Computed values

a free-standing (001) film of 6 cation layers cut from polar orthorhombic (Pca21) Hf0.5Zr0.5O2 (polar axis c, Hf and Zr in alternate planes, 1×2 cell, with 2 × (OH⁻ added on the positive face and H⁺ added on the negative face), doped with 1 Ca for Hf and 1 O vacancy per 53 Å² cell, dopants in the middle layers) was studied in LDA on r²SCAN+rVV10 geometries (remark: not checked against measurements; includes a rearrangement of a face), where its E_sol per Ca (rocksalt CaO → monoclinic HfO2) equals 0.106 eV per Ca.
a free-standing (0001) film of 7 cation layers cut from α (corundum, R-3c) Al2O3 (indexed on a 4.8 × 4.8 × 13.0 Å cell, 2×2 cell, bare, doped with 2 Ca for Al and 1 O vacancy per 78 Å² cell, dopants in the second cation layer) was studied in r²SCAN+rVV10 (remark: not checked against measurements), where its solution energy (taking up rock-salt CaO and giving off corundum) equals 1.506 eV per Ca and its change in E_vac(dopant side) − E_vac(far side) due to doping equals -0.27 eV.